## Y5MgRh4 (P4/mmm)
DFT-r2SCAN results
intraband plasma frequency: 3.82 eV
vF,rms: 4.67 ×10⁵ m/s
figure of merit ρ0λ: 17.5 ×10⁻¹⁶ Ω m²
smallest principal plasma frequency: 3.24 eV
maximum Drude plasma frequency: 4.08 eV
product of resistivity and electron mean free path along the most favourable axis: 15.8 ×10⁻¹⁶ Ω m²

## CoGa2Al6 (Immm)
DFT-r2SCAN results
intraband plasma frequency: 4.72 eV
vF,rms: 8.50 ×10⁵ m/s
figure of merit ρ0λ: 20.9 ×10⁻¹⁶ Ω m²
smallest principal plasma frequency: 4.55 eV
maximum Drude plasma frequency: 4.98 eV
product of resistivity and electron mean free path along the most favourable axis: 19.3 ×10⁻¹⁶ Ω m²

## ScZrPdZn (P4mm)
DFT-r2SCAN results
intraband plasma frequency: 3.24 eV
vF,rms: 3.52 ×10⁵ m/s
figure of merit ρ0λ: 17.7 ×10⁻¹⁶ Ω m²
smallest principal plasma frequency: 2.77 eV
maximum Drude plasma frequency: 3.46 eV
product of resistivity and electron mean free path along the most favourable axis: 16.2 ×10⁻¹⁶ Ω m²

## Bi3Ca9N2 (P-3m1)
r²SCAN+rVV10 results
intraband plasma frequency: 2.11 eV
vF,rms: 4.42 ×10⁵ m/s
figure of merit ρ0λ: 51.5 ×10⁻¹⁶ Ω m²
smallest principal plasma frequency: 1.84 eV
maximum Drude plasma frequency: 2.23 eV
product of resistivity and electron mean free path along the most favourable axis: 46.3 ×10⁻¹⁶ Ω m²

## V4Cr3 (Cm)
DFT-r2SCAN results
intraband plasma frequency: 4.84 eV
vF,rms: 3.27 ×10⁵ m/s
figure of merit ρ0λ: 7.57 ×10⁻¹⁶ Ω m²
smallest principal plasma frequency: 3.73 eV
maximum Drude plasma frequency: 5.92 eV
product of resistivity and electron mean free path along the most favourable axis: 4.87 ×10⁻¹⁶ Ω m²

## Ca2ScNi9 (R-3m)
DFT-r2SCAN results
intraband plasma frequency: 3.17 eV
vF,rms: 2.88 ×10⁵ m/s
figure of merit ρ0λ: 15.3 ×10⁻¹⁶ Ω m²
smallest principal plasma frequency: 2.78 eV
maximum Drude plasma frequency: 3.36 eV
product of resistivity and electron mean free path along the most favourable axis: 14.0 ×10⁻¹⁶ Ω m²

## GeNNiSr (P4/nmm)
DFT-r2SCAN results
intraband plasma frequency: 2.95 eV
vF,rms: 4.23 ×10⁵ m/s
figure of merit ρ0λ: 26.0 ×10⁻¹⁶ Ω m²
smallest principal plasma frequency: 2.06 eV
maximum Drude plasma frequency: 3.31 eV
product of resistivity and electron mean free path along the most favourable axis: 22.3 ×10⁻¹⁶ Ω m²

## Pt6Zn5Zr (Cmmm)
DFT-r2SCAN results
intraband plasma frequency: 4.92 eV
vF,rms: 8.08 ×10⁵ m/s
figure of merit ρ0λ: 17.1 ×10⁻¹⁶ Ω m²
smallest principal plasma frequency: 3.21 eV
maximum Drude plasma frequency: 6.35 eV
product of resistivity and electron mean free path along the most favourable axis: 10.3 ×10⁻¹⁶ Ω m²

## Ca2Pt4Ge3As (P-4m2)
DFT-r2SCAN results
intraband plasma frequency: 4.61 eV
vF,rms: 6.11 ×10⁵ m/s
figure of merit ρ0λ: 14.9 ×10⁻¹⁶ Ω m²
smallest principal plasma frequency: 2.54 eV
maximum Drude plasma frequency: 5.36 eV
product of resistivity and electron mean free path along the most favourable axis: 10.8 ×10⁻¹⁶ Ω m²

## B6Cr2Th (Immm)
DFT-r2SCAN results
intraband plasma frequency: 3.38 eV
vF,rms: 3.82 ×10⁵ m/s
figure of merit ρ0λ: 17.6 ×10⁻¹⁶ Ω m²
smallest principal plasma frequency: 2.91 eV
maximum Drude plasma frequency: 3.93 eV
product of resistivity and electron mean free path along the most favourable axis: 13.1 ×10⁻¹⁶ Ω m²

## AgPdSbTe3 (Pnma)
r²SCAN+rVV10 results
intraband plasma frequency: 1.51 eV
vF,rms: 3.78 ×10⁵ m/s
figure of merit ρ0λ: 90.4 ×10⁻¹⁶ Ω m²
smallest principal plasma frequency: 1.12 eV
maximum Drude plasma frequency: 1.86 eV
product of resistivity and electron mean free path along the most favourable axis: 61.9 ×10⁻¹⁶ Ω m²

## CaSc2Zn3 (P4/mmm)
DFT-r2SCAN results
intraband plasma frequency: 4.01 eV
vF,rms: 4.43 ×10⁵ m/s
figure of merit ρ0λ: 14.2 ×10⁻¹⁶ Ω m²
smallest principal plasma frequency: 2.81 eV
maximum Drude plasma frequency: 4.49 eV
product of resistivity and electron mean free path along the most favourable axis: 11.9 ×10⁻¹⁶ Ω m²

## RhScY (P21/m)
DFT-r2SCAN results
intraband plasma frequency: 2.90 eV
vF,rms: 2.63 ×10⁵ m/s
figure of merit ρ0λ: 16.8 ×10⁻¹⁶ Ω m²
smallest principal plasma frequency: 2.40 eV
maximum Drude plasma frequency: 3.32 eV
product of resistivity and electron mean free path along the most favourable axis: 13.3 ×10⁻¹⁶ Ω m²

## AgAu6In (Amm2)
DFT-r2SCAN results
intraband plasma frequency: 7.43 eV
vF,rms: 11.7 ×10⁵ m/s
figure of merit ρ0λ: 10.8 ×10⁻¹⁶ Ω m²
smallest principal plasma frequency: 7.37 eV
maximum Drude plasma frequency: 7.49 eV
product of resistivity and electron mean free path along the most favourable axis: 10.5 ×10⁻¹⁶ Ω m²

## B2Co5Ti2Zn (P4/mbm)
DFT-r2SCAN results
intraband plasma frequency: 2.37 eV
vF,rms: 2.84 ×10⁵ m/s
figure of merit ρ0λ: 28.0 ×10⁻¹⁶ Ω m²
smallest principal plasma frequency: 0.95 eV
maximum Drude plasma frequency: 3.88 eV
product of resistivity and electron mean free path along the most favourable axis: 11.2 ×10⁻¹⁶ Ω m²

## Au2Ba2Ge (C2/m)
DFT-r2SCAN results
intraband plasma frequency: 2.08 eV
vF,rms: 3.82 ×10⁵ m/s
figure of merit ρ0λ: 46.4 ×10⁻¹⁶ Ω m²
smallest principal plasma frequency: 1.04 eV
maximum Drude plasma frequency: 2.87 eV
product of resistivity and electron mean free path along the most favourable axis: 25.2 ×10⁻¹⁶ Ω m²

## MnPd4Pt (Cmmm)
DFT-r2SCAN results
intraband plasma frequency: 5.27 eV
vF,rms: 5.04 ×10⁵ m/s
figure of merit ρ0λ: 10.5 ×10⁻¹⁶ Ω m²
smallest principal plasma frequency: 5.06 eV
maximum Drude plasma frequency: 5.41 eV
product of resistivity and electron mean free path along the most favourable axis: 9.85 ×10⁻¹⁶ Ω m²

## Ca2Mg3Ni2 (C2/m)
DFT-r2SCAN results
intraband plasma frequency: 4.36 eV
vF,rms: 5.24 ×10⁵ m/s
figure of merit ρ0λ: 14.4 ×10⁻¹⁶ Ω m²
smallest principal plasma frequency: 4.06 eV
maximum Drude plasma frequency: 4.52 eV
product of resistivity and electron mean free path along the most favourable axis: 13.4 ×10⁻¹⁶ Ω m²

## LaOSb (I4/mmm)
DFT-r2SCAN results
intraband plasma frequency: 5.09 eV
vF,rms: 11.2 ×10⁵ m/s
figure of merit ρ0λ: 24.9 ×10⁻¹⁶ Ω m²
smallest principal plasma frequency: 0.83 eV
maximum Drude plasma frequency: 6.21 eV
product of resistivity and electron mean free path along the most favourable axis: 17.1 ×10⁻¹⁶ Ω m²

## Al4Ca2CuGe2 (I4/mmm)
DFT-r2SCAN results
intraband plasma frequency: 3.85 eV
vF,rms: 6.03 ×10⁵ m/s
figure of merit ρ0λ: 21.7 ×10⁻¹⁶ Ω m²
smallest principal plasma frequency: 2.65 eV
maximum Drude plasma frequency: 4.33 eV
product of resistivity and electron mean free path along the most favourable axis: 18.2 ×10⁻¹⁶ Ω m²

## CaNi3As2 (C2/m)
DFT-r2SCAN results
intraband plasma frequency: 2.87 eV
vF,rms: 2.77 ×10⁵ m/s
figure of merit ρ0λ: 18.0 ×10⁻¹⁶ Ω m²
smallest principal plasma frequency: 2.41 eV
maximum Drude plasma frequency: 3.38 eV
product of resistivity and electron mean free path along the most favourable axis: 14.0 ×10⁻¹⁶ Ω m²

## Rh6AuIn5 (Cmmm)
DFT-r2SCAN results
intraband plasma frequency: 4.03 eV
vF,rms: 7.39 ×10⁵ m/s
figure of merit ρ0λ: 23.7 ×10⁻¹⁶ Ω m²
smallest principal plasma frequency: 3.99 eV
maximum Drude plasma frequency: 4.09 eV
product of resistivity and electron mean free path along the most favourable axis: 21.9 ×10⁻¹⁶ Ω m²

## Au2NbPd4 (P1)
DFT-r2SCAN results
intraband plasma frequency: 2.69 eV
vF,rms: 2.96 ×10⁵ m/s
figure of merit ρ0λ: 23.0 ×10⁻¹⁶ Ω m²
smallest principal plasma frequency: 2.00 eV
maximum Drude plasma frequency: 3.49 eV
product of resistivity and electron mean free path along the most favourable axis: 15.7 ×10⁻¹⁶ Ω m²

## YZn6Zr2 (P6/mmm)
DFT-r2SCAN results
intraband plasma frequency: 4.05 eV
vF,rms: 4.96 ×10⁵ m/s
figure of merit ρ0λ: 15.2 ×10⁻¹⁶ Ω m²
smallest principal plasma frequency: 3.59 eV
maximum Drude plasma frequency: 4.83 eV
product of resistivity and electron mean free path along the most favourable axis: 10.6 ×10⁻¹⁶ Ω m²

## CrS2 (P-3m1)
r²SCAN+rVV10 results
intraband plasma frequency: 3.55 eV
vF,rms: 4.00 ×10⁵ m/s
figure of merit ρ0λ: 16.1 ×10⁻¹⁶ Ω m²
smallest principal plasma frequency: 3.15 eV
maximum Drude plasma frequency: 3.73 eV
product of resistivity and electron mean free path along the most favourable axis: 14.6 ×10⁻¹⁶ Ω m²

## Au2GeTe (R-3m)
DFT-r2SCAN results
intraband plasma frequency: 7.47 eV
vF,rms: 10.1 ×10⁵ m/s
figure of merit ρ0λ: 9.93 ×10⁻¹⁶ Ω m²
smallest principal plasma frequency: 7.23 eV
maximum Drude plasma frequency: 7.59 eV
product of resistivity and electron mean free path along the most favourable axis: 9.72 ×10⁻¹⁶ Ω m²

## La6SnTe5 (C2/m)
r²SCAN+rVV10 results
intraband plasma frequency: 3.80 eV
vF,rms: 5.93 ×10⁵ m/s
figure of merit ρ0λ: 21.0 ×10⁻¹⁶ Ω m²
smallest principal plasma frequency: 3.73 eV
maximum Drude plasma frequency: 3.87 eV
product of resistivity and electron mean free path along the most favourable axis: 20.5 ×10⁻¹⁶ Ω m²

## AlCa2GaIr2 (Ibam)
DFT-r2SCAN results
intraband plasma frequency: 3.25 eV
vF,rms: 4.33 ×10⁵ m/s
figure of merit ρ0λ: 23.2 ×10⁻¹⁶ Ω m²
smallest principal plasma frequency: 1.78 eV
maximum Drude plasma frequency: 3.85 eV
product of resistivity and electron mean free path along the most favourable axis: 18.0 ×10⁻¹⁶ Ω m²

## Fe2GaIr (P4/mmm)
DFT-r2SCAN results
intraband plasma frequency: 4.88 eV
vF,rms: 5.04 ×10⁵ m/s
figure of merit ρ0λ: 11.9 ×10⁻¹⁶ Ω m²
smallest principal plasma frequency: 3.80 eV
maximum Drude plasma frequency: 5.34 eV
product of resistivity and electron mean free path along the most favourable axis: 11.1 ×10⁻¹⁶ Ω m²

## AuCoIr2La6 (R3)
DFT-r2SCAN results
intraband plasma frequency: 1.98 eV
vF,rms: 2.55 ×10⁵ m/s
figure of merit ρ0λ: 34.8 ×10⁻¹⁶ Ω m²
smallest principal plasma frequency: 1.95 eV
maximum Drude plasma frequency: 2.00 eV
product of resistivity and electron mean free path along the most favourable axis: 34.1 ×10⁻¹⁶ Ω m²

## Au6Ca4Pd7 (Im-3m)
DFT-r2SCAN results
intraband plasma frequency: 4.04 eV
vF,rms: 6.68 ×10⁵ m/s
figure of merit ρ0λ: 21.3 ×10⁻¹⁶ Ω m²

## Ca2NiRhGe4 (Amm2)
DFT-r2SCAN results
intraband plasma frequency: 4.66 eV
vF,rms: 6.45 ×10⁵ m/s
figure of merit ρ0λ: 15.1 ×10⁻¹⁶ Ω m²
smallest principal plasma frequency: 3.93 eV
maximum Drude plasma frequency: 5.13 eV
product of resistivity and electron mean free path along the most favourable axis: 13.3 ×10⁻¹⁶ Ω m²